Simulation summary

crystal, space group, case, theory, lowest zone-center optical phonon frequency (negative if imaginary) [1/cm]
Mg7MnO8, P4/mmm, -, SevenNet-l3i5 (machine-learned potential), 139.8
Pt7Ge3Si, #187, -, SevenNet-l3i5 (machine-learned potential), -41.85
CaAl2Sb, P4/mmm, -, SevenNet-l3i5 (machine-learned potential), 53.63
MgMnBr6, #149, -, WC, 56.40
WMo2VSe8, P3m1, -, r2SCAN+D3(BJ), 16.18
Mo15Sn2Se19, #167, "biaxial ε_∥ = -1%, (0001) plane", r²SCAN, -37.28
Ga4SSe5, #12, -, PET-OMAD-S (machine-learned potential), -78.84
Hg2Sn2AsSb3, C2, -, PET-OMAD-S (machine-learned potential), 22.57